Simulation summary

PdSrTe (Fdd2) | MGGAC | computed bandgap: 0.3 eV
Pd2Te3, (10-10) film, about 11 Å thick | optPBE-vdW (remark: doubtful) | density of states N(E) averaged over approximately E_F ± 0.2 eV: 0.344 states/eV per atom
VMoF6 (R-3), (10-10) surface, 4.5 Å film | DFT-HSE06 | computed bandgap: 1.8 eV
ZnTi₂Zr₃ (P4/mmm) | DFT-PBEsol (remark: without LO-TO splitting) | highest optical phonon frequency at Γ: 230 cm^-1
(010)-oriented SnSrS₂ surface (Cm), 8.8 Å thick film | optB86b-vdW (remark: doubtful: it includes the strain energy of another functional's geometry) | surface energy per unit area: 0.5 J/m2
enargite Cu₃AsS₄, phosphorus-on-sulfur substitution (PS) (site 2 of 3), substitution level 1/16 | DFT-r2SCAN | a-axis length: 7.363 Å | cell parameter along the b axis: 6.405 Å | lattice parameter c: 6.139 Å | doped-site bond distance d_avg, averaged over the 4 nearest neighbours: 2.232 Å | change in cell volume per atom: 0.015 %
Co₁₂Ti₃Ta (Immm) | PET-OMat-S (machine-learned potential) | transverse acoustic velocity v_T in polycrystalline form: 2.941 km s⁻¹ | elastic Debye temperature θ_D: 430.2 K
Nb₂Ta₃TiC₃ (P3m1), neutral tantalum vacancy (VTa) (site 1 of 3), calculated in a cell of 36 atoms | DFT-r2SCAN | average outward relaxation of the first-neighbor shell around the defect: 0.074 Å | maximum host-atom displacement Δr_max: 0.093 Å
GeS₂ (I4̄2d), iron-on-germanium substitution (FeGe), substitution level 1/16 | r²SCAN+rVV10 | cell spin magnetic moment: 4 μB | largest local spin magnetic moment μ_spin: 3.136 μB
In5GaP4As2 (P-4m2), Mg substituting for In (next to 2 As and 2 P), 1 in 10 | DFT-r2SCAN | substitution energy: 0.2 eV
PuOF (P4/nmm), N substituting for O, 1 in 8 | HISS | cell spin magnetic moment: 39 μB | largest local spin magnetic moment μ_spin: 4.365 μB
(110)-oriented PtCoFe surface (I4mm), 9.5 Å thick film | DFT (LDA) | density of states N(E) averaged over approximately E_F ± 0.2 eV: 1.286 states/eV per atom | spin polarization ratio near the Fermi energy: -42.53 % | largest local spin magnetic moment μ_spin: 2.854 μB
(101̄0)-oriented RhAuO₂ surface (P6₃/mmc), 13.3 Å thick film | DFT-HSE06 | surface energy per unit area: 1.1 J/m2
Au₂NiSb₆ (P3̄1m) | DFT (LDA) | density of states N(E) averaged over approximately E_F ± 0.4 eV: 0.441 states/eV per atom
(010)-oriented Fe₃Cr₅ surface (Cmmm), 3.9 Å thick film | r²SCAN+rVV10 (remark: doubtful: the reference from which the result counts may be unsound) | surface energy per unit area: 3.3 J/m2
Sr2Pt2Sn (C2/c), (100) surface, 9.8 Å film | DFT-r2SCAN (remark: doubtful) | density of states N(E) averaged over approximately E_F ± 0.2 eV: 0.337 states/eV per atom